BaAg2AlF8 in P-1 was studied in hybrid DFT (HSE06), where its calculated band gap equals 0.92 eV.
La2Fe3Si5 in Ibam was studied in DFT (r2SCAN), where its electrons per atom (filled shells, Si 3p) equals 2.9 and its band centre from the Fermi level (filled shells, Si 3p) equals -3.62 eV.
Sc2Pt4InAl in P-3m1 was studied in DFT (r2SCAN), where its plasma frequency equals 4.52 eV, its rms Fermi velocity equals 4.84 ×10⁵ m/s, its resistivity times mean free path equals 13.5 ×10⁻¹⁶ Ω m², its lowest plasma frequency equals 3.79 eV, its highest plasma frequency equals 4.85 eV and its resistivity times mean free path along best axis equals 12.0 ×10⁻¹⁶ Ω m².
CaAgGa2 in Cmcm was studied in DFT (r2SCAN) (remark: metallic, and in good metals electrons carry most of the heat), where its bulk over shear modulus equals 1.59, its longitudinal sound speed equals 4.45 km/s, its transverse sound speed equals 2.61 km/s, its mean sound speed equals 2.89 km/s, its Debye temperature equals 317 K and its minimum lattice thermal conductivity equals 0.73 W/(m K).
Within DFT (r2SCAN), AgZn4 in Immm is found to have a shear modulus of 23.3 GPa, a Young's modulus of 64.5 GPa, a Poisson ratio of 0.39, a density of 8.28 g/cm³, a hydrostatic bulk modulus of 91.6 GPa and a universal anisotropy index of 8.3.
Within DFT (r2SCAN), MgTaNi4 in F-43m is found to have a plasma frequency of 3.18 eV, a rms Fermi velocity of 2.23 ×10⁵ m/s and a resistivity times mean free path of 12.3 ×10⁻¹⁶ Ω m².
Y2Pt4InGe3 in P-4m2 was studied in DFT (r2SCAN), where its calculated band gap equals 0.00 eV.
CsCdP in P4/nmm was studied in r2SCAN+rVV10, where its hole mass (in the ab plane) equals 0.39 m_e and its hole mass (along c) equals 5.0 m_e.
Within r2SCAN+rVV10, C8H3ClO3 in P-1 is found to have a mean Bader charge (C) of 0.42 e, a mean Bader charge (H) of 0.12 e, a mean Bader charge (O) of -1.17 e and a mean Bader charge (Cl) of -0.21 e.
Within DFT (r2SCAN), Sm3GaC in Pm-3m (remark: metallic, and in good metals electrons carry most of the heat) is found to have a bulk over shear modulus of 1.31, a longitudinal sound speed of 4.55 km/s, a transverse sound speed of 2.80 km/s, a mean sound speed of 3.09 km/s, a Debye temperature of 316 K and a minimum lattice thermal conductivity of 0.67 W/(m K).
Within DFT (r2SCAN), NbVNi2 in P4/mmm is found to have an interband ε2 (0.5 eV) of 55, an interband ε2 (0.75 eV) of 60, an interband ε2 (1 eV) of 53, an interband ε2 (1.25 eV) of 48, an interband ε2 (1.5 eV) of 38 and an interband ε2 (2 eV) of 19.
BaHo2CoO5 in Pnma was studied in r2SCAN+U, where its mean spins with what they induce (Co) equals 3 μB.